Task: estimate the ωB97M-V//ωB97X-D3(BJ) result for O atom loss from the rearranged gas-phase SO$_2$Br⁺ ion to give SOBr⁺ (remark: not checked against measurements).
Answer: dissociation energy at 0 K 3.45 eV

Q: What does r²SCAN give for grain-boundary Cl in fcc Cu (Σ27 symmetric tilt, (115) plane, [1$\bar{1}$0] axis) (1 solute atom per 1.00 nm²) (remark: only its sign was checked against measurements)?
A: The Rice-Wang change in work of separation per solute atom, solute at its most stable site on either fracture surface (negative if embrittling) is -3.63 eV and the ΔW$_{sep}$ (solute at its lowest-energy fracture-surface site) is -0.58 J m-2.

Q: What does HSE06 on r²SCAN geometries give for a Ga atom (bonded to 4 O; 2.05 Å from the defect) at an O vacancy (charge +2; the missing O was bonded to 2 In, 1 Ga and 1 Zn; nearest metals Ga at 2.1 Å, In at 2.4 Å, Zn at 2.6 Å, In at 2.8 Å and Zn at 3.2 Å) in a-InGaZnO$_4$ (remark: such values missed their lab check; a learned potential made the glass; includes a lasting rearrangement of the glass)?
A: The ⁷¹Ga quadrupole coupling constant (C_Q) is 19.6 MHz.

Q: What does r²SCAN+rVV10 give for the band of the bend of GeH bonded to Ge and two Si (2 modes per cell) at the reacting site after the step SbH3(g) → SbH2* + H* (at the two atoms of one dimer (bare Ge and bare Ge)) on Si(001)-2×1 with adsorbed H on all spectator sites (cell area 2.4 nm²) (remark: the product may have lower forms)?
A: The harmonic vibrational frequency of the band's lowest mode is 562 cm^-1 and the highest harmonic frequency in the band is 577 cm^-1.

Task: estimate the transition-state theory on optB88-vdW//r²SCAN+rVV10 result for the reaction O-H* + Hf(NEtMe)4 → O-Hf(NEtMe)3* + HNEtMe (Hf(NEtMe)4 = tetrakis(ethylmethylamido)hafnium) at a full inhibitor layer of butylphosphonic acid (bound by BuPO3H2 + OH* → PC4H10O3* + H2O; 3.4 per nm²), less one molecule per cell, on amorphous SiO2 with 4.1 OH per nm² (1.45 nm² cell, gas at 10 Pa) (remark: not checked against measurements; an unconfirmed saddle; one patch of a glass that a learned potential made; the separated products may be too high; the slab has a lower form; with estimated vibrations).
Answer: base-10 logarithm of the per-site net rate in s⁻¹ at 150 °C, assuming no competing reactions 2.7, base-10 logarithm of the per-site net rate in s⁻¹ at 250 °C, assuming no competing reactions 3.2 and base-10 logarithm of the per-site net rate in s⁻¹ at 350 °C, assuming no competing reactions 1.5

Task: estimate the PBE0-D3(BJ)//ωB97X-D3(BJ) result for the gas-phase dissociative electron attachment e⁻ + GeMe3(OH) → GeMe3⁻ + OH (remark: not checked against measurements).
Answer: 0 K thermochemical limit for the reaction 3.30 eV

Q: What does HSE06 on r²SCAN geometries give for a Ga atom (neighbours O at 1.88, 1.89, 1.89 and 1.90 Å; nearest metal Ga at 2.96 Å; 2.02 Å from the defect) at an O vacancy holding one H (charge 0; as H on metal; the missing O was bonded to 3 Ga; nearest metals Ga at 1.7 Å, Ga at 1.8 Å, Ga at 2.0 Å, Ga at 3.2 Å and Ga at 3.5 Å) in Ga-Zn-O in the amorphous phase (Ga:Zn at. ratio 5:1) (remark: a learned potential made the glass; this form is never the stable one in HSE06)?
A: The s-orbital spin population in the atom's PAW sphere is 0.027 electrons, the p contribution to the atom's net spin in its projector augmented-wave (PAW) sphere is 0.024 electrons and the on-site d spin population (PAW sphere) is 0.011 electrons.

Q: What does HSE06 band edges on the r²SCAN+rVV10 line-up give for (001)-oriented polar orthorhombic Hf$_{0.5}$Zr$_{0.5}$O$_2$ (space group Pca2_1) between short-circuited oxygen-terminated IrO$_2$(100) electrodes (8 cation planes thick, ordered alloy, rutile IrO2 strained to fit the film, abrupt single-domain model, polarization counted from cubic fluorite) (remark: this method missed its lab check; the film became distorted at an interface)?
A: The electron barrier height for polarization directed away from the interface is 3.99 eV, the n-type Schottky barrier with polarisation pointing towards the interface is 2.23 eV, the hole barrier height for polarization directed away from the interface is 1.76 eV and the p-type Schottky barrier with polarisation pointing towards the interface is 3.52 eV.

Q: What does r²SCAN+rVV10 give for the reaction O-H* + HfCp(NMe2)3 → O-Hf(C5H5)(NMe2)2* + HNMe2 (HfCp(NMe2)3 = (cyclopentadienyl)tris(dimethylamido)hafnium) at a full inhibitor layer of butyltrihydroxysilane (bound by Si(nBu)(OH)3 + OH* → SiC4H11O3* + H2O; 4.2 per nm²), less one molecule per cell, on amorphous HfO$_2$ film surface with an areal OH density of 6.7/nm² (1.19 nm² supercell) (remark: not checked against measurements; a lower path may exist; from a constrained structure, not a true saddle; one patch of a glass that a learned potential made; the reference layer relaxed to a lower form)?
A: The apparent barrier (transition state vs. separated reactants) is 3.51 eV, the ΔE‡ (from the adsorbed state) is 4.44 eV and the ΔE‡ shift of the TS level by the inhibitor (inhibited − uninhibited, best site on each) is 5.24 eV.

Q: What does r²SCAN with HSE06 band edges give for $\mathrm{C_{O}}$ in rhombohedral barium titanate (space group R3m) (dopant-favourable growth limit, (Δμ_C, Δμ_O) = (0, -4.56) eV with respect to the elements) (remark: an unsure finite-size correction; not checked against measurements)?
A: The charge-state +6 formation energy (E$_F$ at the VB maximum) is -11.63 eV and the energy of defect formation with the Fermi level at the gap centre is 0.25 eV.

Q: What does CCSD(T)//ωB97X-D3(BJ) give for the gas-phase dissociative ionization e⁻ + ZnH(NMe2) → Zn(NMe2) + H⁺ + 2 e⁻ (remark: not checked against measurements)?
A: The 0 K thermochemical limit for the reaction is 17.12 eV.

Task: estimate the r²SCAN result for crystalline InGaZnO$_4$ (R3m) at a substitutional F doping level of 1.4×10²¹/cm³ (O-site fraction 2.78%) (crystal with Ga and Zn in separate layers, periodic array of neutral dopants, site beside 1 Ga and 3 Zn, at the undoped r2SCAN lattice, site symmetry m, no spin-orbit coupling) (remark: not checked against measurements; another form is close in energy, and other methods may prefer it).
Answer: height of the Fermi level above the conduction band bottom 1.331 eV

Task: estimate the LAK on r²SCAN geometries result for crystalline InGaZnO$_4$ (R3m) at a substitutional Ce doping level of 1.4×10²¹/cm³ (Ga-site fraction 11.1%) (host crystal with unmixed Ga and Zn layers at its undoped r2SCAN lattice constants, regularly spaced neutral dopants, without spin-orbit effects) (remark: the same calculation in HSE06 missed its lab check; dopant states pin the Fermi level, so the carrier count is an estimate).
Answer: Burstein–Moss shift of the undoped host at the same electron concentration in the rigid-band approximation 0.552 eV, optical effective mass of the undoped host in the rigid-band approximation at the same electron concentration 0.325 m_0 and unscreened ħω_p (undoped host, rigid bands, same electron concentration) 1.08 eV

Q: What does LDA give for Ca-substituted wurtzite ZnO (25% cation-site substitution) (zero external stress, single Zn$_{36}$Ca$_{12}$O$_{48}$ SQS cell, concerted ferroelectric switching via layered hexagonal geometry) (remark: not checked against measurements)?
A: The switching barrier E$_b$ is 76.2 meV per formula unit, the ΔE between final and initial polarization states, E$_{final}$ − E$_{initial}$, with dopants kept on their original sites is 5.2 meV per formula unit and the spontaneous polarization P$_s$ (half the switched charge along c) is 73.3 μC cm⁻².

Q: What does LAK on r²SCAN geometries give for an O atom (bonded to 3 In at 2.01 to 2.10 Å) in amorphous InGaZnO_x (In/Ga/Zn molar ratio 10/1/1) (quenched sample no. 2, free of defects) (remark: such values missed their lab check; a learned potential made the glass)?
A: The ¹⁷O QCC (C_Q) is 4.76 MHz.

Task: estimate the r²SCAN result for an O atom (neighbours Ga at 1.80 Å (which has 4 O), In at 2.16 Å (5 O), In at 2.18 Å (6 O); 3.27 Å from the defect) at an O vacancy (charge +1; the missing O was bonded to 3 In and 1 Zn; nearest metals Zn at 1.9 Å, In at 2.1 Å, In at 2.2 Å, In at 2.8 Å and Zn at 3.0 Å) in amorphous In-Ga-Zn oxide (In:Ga:Zn = 5:1:3) (remark: a learned potential made the glass; it may ionize in a larger cell; this form is never the stable one in HSE06).
Answer: s-orbital spin population in the atom's PAW sphere 0.007 electrons and p contribution to the atom's net spin in its projector augmented-wave (PAW) sphere 0.035 electrons

Q: What does LAK on r²SCAN geometries give for an O atom (bonded to 1 In and 2 Ga; 3.01 Å from the defect) at an O vacancy holding one H (charge +1; as H on metal; the missing O was bonded to 1 In and 3 Ga; nearest metals Ga at 2.0 Å, In at 2.3 Å, Ga at 2.4 Å, Ga at 2.9 Å and In at 3.6 Å) in In-Ga-O in the amorphous phase (In:Ga at. ratio 1:5) (remark: such values missed their lab check; a learned potential made the glass)?
A: The ¹⁷O QCC (C_Q) is 5.04 MHz.

Q: What does ωB97M-V/C-PCM//B3LYP-D4 give for the aqueous Ge(SiH$_3$)F$_2$-SiH$_3$ + F⁻ reaction (Ge–Si cleavage, SiGe cluster model) (microsolvated by 3 extra waters, 1 mol/L etchant, associative route) (remark: this method missed its lab check)?
A: The G(Int3) − G(separated reactants) at 25 °C (Int3: bond cleaved, new group on the centre) is 113.8 kJ mol⁻¹ and the Gibbs energy ΔG of the post-reactive complex relative to the reactants at infinite separation (25 °C) is -37.8 kJ mol⁻¹.

Q: What does ωB97M-V//ωB97X-D3(BJ) give for the gas-phase reaction SiCl3(CH2CH2CH3) + Si(OH)(CH3)(OSiH3)2 → Si(CH3)(OSiH3)2(OSiCl2(CH2CH2CH3)) + HCl (second reactant: a molecular model of a silanol beside a methyl; surface modeled: a low-k organosilicate) (remark: not checked against measurements)?
A: The reaction enthalpy ΔH$_r$ (298 K) is -47.6 kJ mol⁻¹, the reaction Gibbs free energy (T = 100 °C, p = 1 bar) is -22.9 kJ mol⁻¹, the reaction Gibbs free energy (T = 200 °C, p = 1 bar) is -15.9 kJ mol⁻¹, the reaction Gibbs free energy (T = 300 °C, p = 1 bar) is -8.8 kJ mol⁻¹ and the reaction Gibbs free energy (T = 400 °C, p = 1 bar) is -1.7 kJ mol⁻¹.

Task: estimate the r²SCAN+rVV10 result for gadolinium substituted on the hafnium site at the 180° domain wall on (010) in ferroelectric Pca2_1 Hf$_{0.5}$Zr$_{0.5}$O$_2$ (cation-ordered (planes alternating along c), tetragonal pattern and polar-layer alignment preserved, q = -1 defect at (0, 0, 0) referred to the nonpolar parent cell, 53 Å² of boundary per defect) (remark: not checked against measurements; uncorrected for its images' field, which can attract the wall).
Answer: unsigned energy difference of the defect between the two domains 0.000 eV

Q: What does r²SCAN give for an H atom (neighbours In at 1.85 Å (which has 5 O), In at 1.97 Å (5 O); nearest O at 2.46 and 2.50 Å) at an O vacancy holding one H (charge -1; as H on metal; the missing O was bonded to 4 In; nearest metals Ga at 1.7 Å, In at 1.7 Å, In at 1.8 Å, In at 3.2 Å and Zn at 3.6 Å) in amorphous In-Ga-Zn oxide (In:Ga:Zn = 4:1:1) (remark: such values missed their lab check, which had only other elements; a learned potential made the glass; it may ionize in a larger cell; metals trap two of the electrons, and in HSE06 such forms are almost never as stable as charge +1)?
A: The quadrupolar coupling C_Q(²H) is 0.061 MHz and the η$_Q$ is 0.05.

Task: estimate the rev-vdW-DF2//r²SCAN+rVV10 result for the reaction HCl(g) → HCl(surface, split or whole) on initially bare InP(110), after adsorbing 2.0 HCl per nm² (1.47 nm² cell) (remark: r2SCAN+rVV10 missed its lab check on metals).
Answer: cumulative average reaction energy up to this coverage, starting from zero -1.47 eV and mean ΔE$_{rxn}$ from 0.7 nm⁻² up to this coverage -1.52 eV

Q: What does r²SCAN+rVV10 give for an antipolar Pbca Hf$_{0.5}$Zr$_{0.5}$O$_2$ (100) slab in vacuum (6 cation layers) (indices based on a 10.0 × 5.2 × 5.1 Å unit cell, alternating Hf/Zr layers, 1 substitution(s) of 2 F for one O per 27 Å² on each side) (remark: not checked against measurements)?
A: The average nearest-neighbour bond length in cation plane 1 counted inwards from the surface (mean of upper and lower faces) is 2.082 Å, the average nearest-neighbour bond length in cation plane 2 counted inwards from the surface (mean of upper and lower faces) is 2.139 Å and the average nearest-neighbour bond length in cation plane 3 counted inwards from the surface (mean of upper and lower faces) is 2.142 Å.

Q: What does ωB97M-V//ωB97X-D3(BJ) give for the gas-phase reaction TaCl$_4$(NH$_2$)⁻ → TaCl$_3$(NH$_2$) + Cl⁻ (remark: not checked against measurements)?
A: The dissociation energy at 0 K is 2.57 eV.

Q: What does PBEsol on r²SCAN+rVV10 geometries give for perovskite (SrTiO$_3$)_8 containing 2 substitutional Zr at Ti positions (Cc structure, single quasi-random supercell, no applied stress, pseudo-cubic axes a, b, c from shortest to longest) (remark: this method missed its lab check)?
A: The high-frequency dielectric constant along a is 5.67, the ε^∞_bb is 5.67 and the c-axis electronic dielectric constant is 5.37.

Task: estimate the rev-vdW-DF2 result for the reaction Al(acac)I2* → AlI2* + acac* on Al/Ni-terminated NiAl(110) (acac: acetylacetonate) (remark: this method puts whole depositions too far uphill).
Answer: surface reaction energy ΔE, each adsorbate in its own cell 0.25 eV

Task: estimate the r²SCAN+rVV10 result for a shorted MIM capacitor with a wurtzite Al$_{0.67}$Sc$_{0.33}$N(0001) dielectric and Pt(111) electrodes (8 cation planes thick, ordered alloy with zigzag chains of the rarer cation, fcc Pt strained to fit the film, abrupt single-domain model, with Mg in place of all the outermost cations at its top interface, polarized away from the top interface, at the interface that the polarization points toward) (remark: not checked against measurements).
Answer: areal density of contacts between aluminum in the film and platinum in the electrode 10.9 per nm², d$_{min}$(Al_film–Pt_electrode) 2.51 Å, average contact length d$_{avg}$ from aluminum in the film to platinum in the electrode 2.70 Å, areal density of contacts between scandium in the film and platinum in the electrode 14.5 per nm², d$_{min}$(Sc_film–Pt_electrode) 2.67 Å and average contact length d$_{avg}$ from scandium in the film to platinum in the electrode 3.14 Å

Task: estimate the transition-state theory on PBE0-D3(BJ) result for the gas-phase reaction W(OEt)5 → WH(OEt)4 + MeCHO (remark: not checked against measurements; the saddle lies below the separated products).
Answer: log10 of the first-order rate coefficient at the high-pressure limit, in s⁻¹, at 200 °C -5.7, log10 of the first-order rate coefficient at the high-pressure limit, in s⁻¹, at 300 °C -2.4 and log10 of the first-order rate coefficient at the high-pressure limit, in s⁻¹, at 400 °C -0.1

Q: What does DD-PBE0 give for fluorine incorporated in place of oxygen in an amorphous In-Zn-O network (In-to-Zn ratio of 5 to 1) (on a fourfold-coordinated O site with Zn (1.97, 2.01 Å) and In (2.16, 2.18 Å) neighbors in the defect-free host) (remark: a learned potential made the glass; not checked against measurements; one site in one model)?
A: The E$_c$ − ε(+/-) is -1.02 eV.

Task: estimate the transition-state theory on r²SCAN+rVV10 result for tetrakis(dimethylamido)hafnium adsorbed on a full inhibitor layer of (dimethylamino)trimethylsilane (bound by SiMe3(NMe2) → SiC5H14N* + ½ H2; 2.0 per nm²) on bare W(110) surface (1.48 nm² surface unit cell, gas-phase pressure of 10 Pa) (remark: not checked against measurements; with estimated vibrations).
Answer: log₁₀ of the equilibrium fractional surface coverage of the undissociated molecule at 250 °C, reactions excluded -9.4

Task: estimate the ωB97M-V/SMD//B3LYP-D4 with no outer waters result for aqueous [Ge(C6H6O7)(OH)2(H2O)] (trigonal bipyramidal, singlet, ligand bound by 1 alcohol O and 1 carboxyl O, protonated at carboxyl O ×2; ligand, in any protonation state: citrate).
Answer: HOMO level -10.330 eV, orbital energy of the possibly diffuse LUMO 0.498 eV, continuum solvation free energy ΔG$_{solv}$ -205.0 kJ mol⁻¹ and molecular dipole moment 11.26 D

Task: estimate the HSE06+rVV10 on r²SCAN+rVV10 geometries result for one Cs atom on free-standing monolayer h-BN with a single B vacancy whose 3 rim atoms are replaced by O (where it lands, in a periodic sheet of 71 atoms).
Answer: top filled electronic level, measured from the vacuum level on the side where the atom sits -2.27 eV and LUMO energy relative to the vacuum level on the atom's side -1.77 eV